Task: estimate the LDA result for KTlHgSnTe₄ [I222].
Answer: heat of formation -0.4 eV/atom

Q: What does PET-MAD-S 1.6 (machine-learned potential) give for the Au-Cu-Sn-Bi compound AuCuSnBi [P3m1]?
A: The heat of formation is 0.0 eV/atom.

Task: estimate the HSE06 result for Ca₂ScSbO₆ [Fm3̄m].
Answer: heat of formation -2.7 eV/atom

Task: estimate the rVV10 result for a nanosheet of NbGeTe₄ [Cmc2₁] (thickness 1 layer).
Answer: heat of formation -0.1 eV/atom

Task: estimate the LAK result for strontium lithium bismuth telluride (SrLiBiTe₃) [P2₁/m] (remark: doubtful: it includes the strain energy of another functional's geometry).
Answer: heat of formation -0.9 eV/atom

Q: What does PET-OMat-S (machine-learned potential) give for the Au-In-Sn-Bi compound Au₂In₂SnBi [R3m]?
A: The heat of formation is -0.2 eV/atom.

Task: estimate the HSE06 result for Ti6CrMn2Ir3 [Cmmm].
Answer: heat of formation -0.5 eV/atom

Q: What does r2SCAN+D3(BJ)+SOC give for ordered Hg₀.₂Zn₀.₈Te [I4̄m2] (remark: doubtful: it includes the strain energy of another functional's geometry)?
A: The heat of formation is -0.4 eV/atom.